r²SCAN+U predicts that Np1 O4 Sr2 (space group Pbam) has a VBM offset between the two spin channels of 1.68 eV and an energy separation between the spin-up and spin-down conduction band minima of 0.40 eV.

r2SCAN meta-GGA predicts that Ce1 Cu1 Se2 (space group P2₁/c) has a VBM offset between the two spin channels of 0.49 eV and an energy separation between the spin-up and spin-down conduction band minima of 0.17 eV.

r²SCAN+rVV10 gives KGeVTe3 (space group P21/m) a VBM offset between the two spin channels of 0.02 eV and an energy separation between the spin-up and spin-down conduction band minima of 0.85 eV.

r2SCAN meta-GGA predicts that Ag1 Ca2 F8 Zn1 (space group P1̄) has a VBM offset between the two spin channels of 0.24 eV and an energy separation between the spin-up and spin-down conduction band minima of 3.43 eV.

r2SCAN meta-GGA gives B7 Mg3 O13 S1 (space group I4̄c2) a VBM offset between the two spin channels of 0.24 eV and an energy separation between the spin-up and spin-down conduction band minima of 5.61 eV.

r²SCAN+rVV10 predicts that Li2 Pa1 Se6 Y2 (space group C2/m) has a VBM offset between the two spin channels of 1.55 eV and an energy separation between the spin-up and spin-down conduction band minima of 0.11 eV.

r²SCAN+rVV10 gives Ba1 Np1 S3 (space group Pnma) a VBM offset between the two spin channels of 0.84 eV and an energy separation between the spin-up and spin-down conduction band minima of 0.96 eV.

r2SCAN meta-GGA gives Ba20 Ir1 O48 Ru11 (space group Pm) a VBM offset between the two spin channels of 0.01 eV and an energy separation between the spin-up and spin-down conduction band minima of 0.06 eV.

r2SCAN meta-GGA gives KCuHgF6 (space group P312) a VBM offset between the two spin channels of 0.07 eV and an energy separation between the spin-up and spin-down conduction band minima of 1.97 eV.

r2SCAN meta-GGA gives F6 Fr2 Nb1 (space group C2/m) a VBM offset between the two spin channels of 5.26 eV and an energy separation between the spin-up and spin-down conduction band minima of 0.44 eV.

r²SCAN+rVV10 gives Ce1 Rb2 S4 Y1 (space group P2/m) a VBM offset between the two spin channels of 2.03 eV and an energy separation between the spin-up and spin-down conduction band minima of 0.07 eV.

r²SCAN+rVV10 gives Co(BC₄N₄)₂·2H₂O (space group C2) a VBM offset between the two spin channels of 0.83 eV and an energy separation between the spin-up and spin-down conduction band minima of 1.93 eV.